Computed values

gas-phase reaction ZnMe(NEt2) → ZnHMe + EtN=CHMe by r²SCAN-D4//PBE0-D3(BJ) (remark: not checked against measurements) → one-step activation enthalpy at 298 K 155.8 kJ mol⁻¹
gas-phase reaction Nb(OEt)5 → Nb(OH)(OEt)4 + C2H4 by r²SCAN-D4//PBE0-D3(BJ) (remark: not checked against measurements) → one-step activation enthalpy at 298 K 243.3 kJ mol⁻¹
the gas-phase reaction PH2(OtBu) → PH2(OH) + Me2C=CH2 by CCSD(T)//PBE0-D3(BJ) (remark: not checked against measurements) → one-step activation enthalpy at 298 K 231.6 kJ mol⁻¹
the gas-phase reaction SiH2Br2 + H2O → SiH2Br(OH) + HBr by ωB97M(2)//PBE0-D3(BJ) (remark: not checked against measurements; the barrier from the reactants' complex may be much higher) → one-step activation enthalpy at 298 K relative to the separated reactants 49.7 kJ mol⁻¹
the gas-phase reaction Hf(iBu)4 → HfH(iBu)3 + Me2C=CH2 by r²SCAN-D4//PBE0-D3(BJ) (remark: not checked against measurements; the saddle lies below the separated products) → one-step activation enthalpy at 298 K 94.9 kJ mol⁻¹
gas-phase reaction cyclo[C(CH3)(SiH3)CHCHCHCH] → cyclo[CH(CH3)CHCHCHCH] + SiH2 by ωB97M-V (remark: this method missed its lab check on main-group barriers) → ΔH‡(298 K), single step 286.7 kJ mol⁻¹, ΔS‡(298 K, 1 bar), single step 14 J/(mol K)
gas-phase reaction AsH2(NHMe) → AsH3 + HN=CH2 by PBE0-D3(BJ) (remark: not checked against measurements) → one-step activation enthalpy at 298 K 258.7 kJ mol⁻¹, one-step activation entropy at 298 K and 1 bar -6 J/(mol K)
gas-phase reaction CoCp(CO)2 + H2O → Co(OH)(CO)2 + CpH by PBE0-D3(BJ) (remark: not checked against measurements; the products need a change of spin; the barrier from the reactants' complex may be much higher) → one-step activation enthalpy at 298 K relative to the separated reactants 153.4 kJ mol⁻¹, ΔS^‡ of the elementary step at 298 K and 1 bar, vs. separated reactants -144 J/(mol K)
gas-phase reaction SiMeCl3 + H2O → SiCl3(OH) + CH4 by ωB97M-V//PBE0-D3(BJ) in PySCF (remark: not checked against measurements; the barrier from the reactants' complex may be much higher) → one-step activation enthalpy at 298 K relative to the separated reactants 184.7 kJ mol⁻¹
the gas-phase reaction SiCl3(CH2CH2CH3) + Si(O)(OSiH3)3 → SiCl3(CHCH2CH3) + Si(OH)(OSiH3)3, second reactant: a molecular model of a non-bridging oxygen, which is an Si-O radical; surface modeled: silica by r²SCAN-D4//ωB97X-D3(BJ) (remark: not checked against measurements) → enthalpy barrier at 298 K with respect to the free reactants on the doublet potential energy surface -42.3 kJ mol⁻¹
gas-phase reaction RuF3 + NH3 → RuF2(NH2) + HF by PBE0-D3(BJ) (remark: not checked against measurements; the saddle lies below the separated products; the reactants first form a complex; the products need a change of spin; the barrier from the reactants' complex may be much higher) → one-step activation enthalpy at 298 K relative to the separated reactants -52.6 kJ mol⁻¹, ΔS^‡ of the elementary step at 298 K and 1 bar, vs. separated reactants -152 J/(mol K)
gas-phase reaction TiF4 + H2O2 → Ti(OOH)F3 + HF by CCSD(T)//ωB97X-D3(BJ) (remark: the same calculation in ωB97M-V missed its lab check on activation energies; its basis overbinds saddles with such heavy atoms, so the barrier is probably too low) → singlet TS enthalpy relative to isolated reactants (T = 298 K) 13.5 kJ mol⁻¹
gas-phase abstraction Ir(MeCp)(chd) + NH2 → Ir(cyclo[C(CH2)CHCHCHCH])(chd) + NH3, chd: 1,3-cyclohexadiene by ωB97M-V//ωB97X-D3(BJ) (remark: this method missed its lab check on activation energies) → enthalpy barrier at 298 K with respect to the free reactants on the doublet potential energy surface 26.6 kJ mol⁻¹
gas-phase reaction TiH(NEtMe)3 → Ti(NEtMe)2 + HNEtMe by CCSD(T)//PBE0-D3(BJ) (remark: not checked against measurements; the saddle lies below the separated products; the products need a change of spin) → one-step activation enthalpy at 298 K 199.8 kJ mol⁻¹
the gas-phase reaction GaH2(NEt2) → GaH3 + EtN=CHMe by CCSD(T)//PBE0-D3(BJ) (remark: not checked against measurements) → one-step activation enthalpy at 298 K 141.2 kJ mol⁻¹
reaction of TaCl5 with SiH2Cl2 to form Ta(SiHCl2)Cl4 and HCl in the gas phase by ωB97M-V//ωB97X-D3(BJ) (remark: not checked against measurements) → singlet TS enthalpy relative to isolated reactants (T = 298 K) 152.4 kJ mol⁻¹
gas-phase reaction Mo(NEtMe)6 + NH3 → Mo(NH2)(NEtMe)5 + HNEtMe by PBE0-D3(BJ) (remark: not checked against measurements; the barrier from the reactants' complex may be much higher) → one-step activation enthalpy at 298 K relative to the separated reactants 255.5 kJ mol⁻¹, ΔS^‡ of the elementary step at 298 K and 1 bar, vs. separated reactants -193 J/(mol K)
gas-phase reaction BCl2(NiPr2) → BHCl2 + iPrN=CMe2 by ωB97M-V//PBE0-D3(BJ) in PySCF (remark: not checked against measurements) → one-step activation enthalpy at 298 K 203.7 kJ mol⁻¹
gas-phase reaction Mg(OMe)2 + H2O → Mg(OH)(OMe) + MeOH by r²SCAN-D4//PBE0-D3(BJ) (remark: not checked against measurements; the saddle lies below the separated products; the reactants first form a complex; the barrier from the reactants' complex may be much higher) → one-step activation enthalpy at 298 K relative to the separated reactants -93.0 kJ mol⁻¹
gas-phase reaction InCl3 + H2S → InCl2(SH) + HCl by CCSD(T)//PBE0-D3(BJ) (remark: not checked against measurements; the saddle lies below the separated products; the barrier from the reactants' complex may be much higher) → one-step activation enthalpy at 298 K relative to the separated reactants 3.0 kJ mol⁻¹
the gas-phase reaction AlCl2(NEtMe) → AlHCl2 + MeN=CHMe by r²SCAN-D4//PBE0-D3(BJ) (remark: not checked against measurements; the saddle lies below the separated products) → one-step activation enthalpy at 298 K 124.4 kJ mol⁻¹
the gas-phase reaction Hf(CH3O)(MeCp)2(CH3) + Si(OH)(NH2)3 → Hf(OSi(NH2)3)(CH3O)(MeCp)2 + CH4, second reactant: a molecular model of a silanol on nitride; surface modeled: silicon nitride by r²SCAN-D4//ωB97X-D3(BJ) (remark: not checked against measurements) → singlet TS enthalpy relative to isolated reactants (T = 298 K) 14.7 kJ mol⁻¹
gas-phase reaction Nb(NtBu)(NEt2)3 + H2 → Nb(NtBu)H(NEt2)2 + HNEt2 by ωB97M(2)//PBE0-D3(BJ) (remark: not checked against measurements) → one-step activation enthalpy at 298 K relative to the separated reactants 114.1 kJ mol⁻¹
gas-phase reaction Hf(NHMe)4 → HfH(NHMe)3 + HN=CH2 by CCSD(T)//PBE0-D3(BJ) (remark: not checked against measurements; the saddle lies below the separated products) → one-step activation enthalpy at 298 K 169.1 kJ mol⁻¹
gas-phase reaction CH2CHCHCCH2 → CH2CCHCCH + H2 by CCSD(T)//PBE0-D3(BJ) (remark: the same calculation in ωB97M-V missed its lab check on main-group barriers) → ΔH‡(298 K), single step 350.0 kJ mol⁻¹
gas-phase reaction TiEt4 + H2O → TiEt3(OH) + C2H6 by ωB97M-V//PBE0-D3(BJ) (remark: not checked against measurements; the barrier from the reactants' complex may be much higher) → one-step activation enthalpy at 298 K relative to the separated reactants 9.7 kJ mol⁻¹, Gibbs free energy of activation at 298 K and 1 bar (one step, relative to separated reactants) 65 kJ mol⁻¹, Gibbs free energy of activation at 500 K and 1 bar (one step, relative to separated reactants) 100 kJ mol⁻¹, Gibbs free energy of activation at 700 K and 1 bar (one step, relative to separated reactants) 136 kJ mol⁻¹
gas-phase reaction HfCpCl3 + Si(OOH)(OSiH3)3 → Hf(OOSi(OSiH3)3)CpCl2 + HCl, second reactant: a molecular model of a hydroperoxide; surface modeled: silica by PW6B95-D3(BJ)//ωB97X-D3(BJ) (remark: not checked against measurements; the saddle lies below the separated products; another of the model's groups binds in the highest saddle, which may lie too low) → singlet TS enthalpy relative to isolated reactants (T = 298 K) -24.8 kJ mol⁻¹
gas-phase protolysis Ir(acac)(cod) + N2H4 → Ir(NH2NH)(cod) + Hacac, Hacac: acetylacetone (enol), acac: acetylacetonate, cod: 1,5-cyclooctadiene by PW6B95-D3(BJ)//ωB97X-D3(BJ) (remark: the same calculation in ωB97M-V missed its lab check on activation energies; the saddle lies below the separated products) → singlet TS enthalpy relative to isolated reactants (T = 298 K) 77.5 kJ mol⁻¹
gas-phase reaction Hf(OMe)3(OEt) → Hf(OH)(OMe)3 + C2H4 by CCSD(T)//PBE0-D3(BJ) (remark: not checked against measurements) → one-step activation enthalpy at 298 K 279.6 kJ mol⁻¹
the gas-phase protolysis TaF5 + HN(CH3)2 → Ta(N(CH3)2)F4 + HF by ωB97M-V//ωB97X-D3(BJ) (remark: this method missed its lab check on activation energies; the saddle lies below the separated products) → singlet TS enthalpy relative to isolated reactants (T = 298 K) 38.3 kJ mol⁻¹
gas-phase reaction BH2F → BF + H2 by ωB97M(2)//PBE0-D3(BJ) (remark: the same calculation in ωB97M-V missed its lab check on main-group barriers) → ΔH‡(298 K), single step 408.6 kJ mol⁻¹
gas-phase reaction Rh(acac)(cod) → Rh(CH3)(cod) + CH3C(O)CHCO, acac: acetylacetonate, cod: 1,5-cyclooctadiene by ωB97M(2)//PBE0-D3(BJ) (remark: the same calculation in ωB97M-V missed its lab check on main-group barriers; the saddle lies below the separated products; a bond opens before this saddle, over an unknown barrier) → ΔH‡(298 K), single step 174.5 kJ mol⁻¹